First-principles data

* Mg-Ni-Al compound MgNiAl3 (Pnma, No. 62): r2SCAN meta-GGA N(E_F) 0.28 per eV per atom
* HoTl3 (Pm-3m): r2SCAN meta-GGA N(E_F) 0.47 per eV per atom
* Y-Sc-In compound YSc5In2 (Pbam, No. 55): r2SCAN meta-GGA N(E_F) 0.68 per eV per atom
* radium magnesium ruthenium oxide (Ra2MgRuO6) (Fm-3m, No. 225): r2SCAN meta-GGA N(E_F) 0.48 per eV per atom
* V-Ni compound VNi7 (Fm-3m, No. 225): r2SCAN meta-GGA N(E_F) 0.86 per eV per atom
* Sr-Ga compound Sr6Ga5 (Immm, No. 71): r2SCAN meta-GGA N(E_F) 0.41 per eV per atom
* barium bismuth antimonide (Ba2BiSb2) (Immm, No. 71): r2SCAN+rVV10 N(E_F) 0.43 per eV per atom
* calcium iron phosphide (CaFe2P2) (I4/mmm, No. 139): r2SCAN meta-GGA N(E_F) 0.11 per eV per atom
* potassium lithium copper arsenide (KLi2Cu2As2) (R-3m, No. 166): r2SCAN meta-GGA N(E_F) 0.16 per eV per atom
* Mg24Zr5 (I-43m): r2SCAN meta-GGA N(E_F) 0.48 per eV per atom
* lanthanum yttrium germanide (La2YGe2) (P4/mbm, No. 127): r2SCAN meta-GGA N(E_F) 0.26 per eV per atom
* Zr-Co-In compound Zr9Co7In14 (Fm-3m, No. 225): r2SCAN meta-GGA N(E_F) 0.26 per eV per atom
* Fe-Pd compound Fe4Pd5 (P63/mcm, No. 193): r2SCAN meta-GGA N(E_F) 0.69 per eV per atom
* Y5RhSe4 (I4/mmm): r2SCAN meta-GGA N(E_F) 0.45 per eV per atom
* hafnium iridium silicide (Hf2IrSi2) (Immm, No. 71): r2SCAN meta-GGA N(E_F) 0.52 per eV per atom
* Fe-Rh-Pd compound FeRh2Pd (R-3m, No. 166): r2SCAN meta-GGA N(E_F) 1.30 per eV per atom